Computed values

| Compound | Symmetry | Case | Functional | Result |
|---|---|---|---|---|
| Mg2Cu3Ge | P63/mmc | - | r²SCAN | per-atom electron population of the occupied Cu(3d) states 9.8; Cu 3d-band center vs. EF (occupied states) -3.53 eV; per-atom electron population of the occupied Ge(4s) states 1.6; Ge 4s-band center vs. EF (occupied states) -9.25 eV; per-atom electron population of the occupied Ge(4p) states 4.0; Ge 4p-band center vs. EF (occupied states) -3.84 eV |
| tetragonal Ru2TaZn | P4/mmm | - | r²SCAN | 5d-projected local density of states at the Fermi level per eV per tantalum atom 0.36; 4d-projected local density of states at the Fermi level per eV per ruthenium atom 0.60; 3d-projected local density of states at the Fermi level per eV per zinc atom 0.023 |
| tetragonal Ir2RuV3 | P4/mmm | Mössbauer hyperfine parameters of 99Ru | r²SCAN | Ru isomer shift δ (vs. Ru metal) 0.17 mm/s; Ru quadrupole interaction eQV_zz 0.58 mm/s; principal EFG component Vzz at the Ru site 7.49 ×10²¹ V/m²; EFG asymmetry parameter η at the Ru site 0.00 |
| Na3Sr2TcO6 | C2/m | - | HSE06 | calculated band-gap energy 1.90 eV |